We ran r²SCAN on CaAu₄ZnAl₂ (R-3m) and found that its ε_2^inter(0.5 eV) is 63, its ε_2^inter(0.75 eV) is 66, its ε_2^inter(1 eV) is 45, its ε_2^inter(1.25 eV) is 33, its ε_2^inter(1.5 eV) is 21 and its ε_2^inter(2 eV) is 15. We ran r²SCAN on ordered Ba₀.₇₅Sr₀.₁₈₇₅Ca₀.₀₆₂₅ (P4/mmm) and found that its d_NN(Ba–Ba) is 4.32 Å, its d_NN(Ba–Ca) is 4.32 Å and its d_NN(Ba–Sr) is 4.38 Å. When KBi(SO4)2 (R32) is calculated with r2SCAN shifted to the HSE06 gap, the static refractive index n(0) is 1.73, the optical permittivity ε_opt is 3.01, the index of refraction n for 589 nm light is 1.76, the optical anisotropy Δn in the long-wavelength limit is 0.036, the birefringence (λ = 589 nm) is 0.038 and the Abbe number is 41. We ran r2SCAN+U+rVV10 on Rb3KVCl6 (R-3c) and found that its Rb 4p electron count per atom (filled states) is 6.0, its centre of gravity of the occupied Rb 4p states with respect to the top of the valence band is -10.51 eV, its K 3p electron count per atom (filled states) is 6.0, its centre of gravity of the occupied K 3p states with respect to the top of the valence band is -13.24 eV, its V 3d electron count per atom (filled states) is 3.6 and its centre of gravity of the occupied V 3d states with respect to the top of the valence band is -0.78 eV. We ran r²SCAN on Ba₂CaCu₂CdO₆ (P4/mmm) and found that its calculated band gap is 0.29 eV. We ran r²SCAN on Pt₅CdP (P4/mmm) and found that its Pt 5d electron count per atom (filled states) is 9.0, its centroid of the occupied Pt 5d PDOS (E_F = 0) is -3.17 eV, its Cd 4d electron count per atom (filled states) is 10, its centroid of the occupied Cd 4d PDOS (E_F = 0) is -8.61 eV, its P 3p electron count per atom (filled states) is 3.5 and its centroid of the occupied P 3p PDOS (E_F = 0) is -6.12 eV. We ran r²SCAN on ZnGa₂Sn (Cmcm) and found that its d_NN(Zn–Ga) is 2.58 Å and its d_NN(Zn–Sn) is 2.94 Å. When Ca₃Co₂Te₂O₁₂ (P1) is calculated with r2SCAN+U shifted to the HSE06 gap, the static refractive index n(0) is 2.12, the optical permittivity ε_opt is 4.48, the index of refraction n for 589 nm light is 2.25, the optical anisotropy Δn in the long-wavelength limit is 0.241, the birefringence (λ = 589 nm) is 0.353 and the Abbe number is 8.5. When ordered HgSn₀.₅Si₀.₅P₂ (I-4) is calculated with r²SCAN, the shear modulus is 37.3 GPa, the elastic modulus (E) is 95.7 GPa, the Poisson's coefficient ν is 0.28, the density ρ is 6.00 g/cc, the bulk modulus B is 74.0 GPa and the universal anisotropy index A^U is 0.67. We ran r²SCAN on La₅Ni₂Ag (I4/mcm) and found that its bulk modulus B is 42.9 GPa. When SrCa2Pd7Pt2 (R-3m) is calculated with r²SCAN, the spectral width of the hyperbolic regime is 0.00 eV and the absorptive part ε_2 of the interband dielectric function averaged from 800 to 2500 nm is 41. When LaNi₂Zn₄ (P4₂/mnm) is calculated with r²SCAN, the shear modulus is 34.4 GPa, the elastic modulus (E) is 93.1 GPa, the Poisson's coefficient ν is 0.35, the density ρ is 7.82 g/cc, the bulk modulus B is 104 GPa and the universal anisotropy index A^U is 0.34.